[r²SCAN+rVV10] beta-AsLi3O4, (120) facet: E_surf = 0.70 J/m^2